Calculated properties

HSE06 predicts that Al2Ti6N (P-3m1, #164) has a near-Fermi-level density of states (DOS, window half-width ≈ 0.4 eV) of 0.627 states/eV per atom.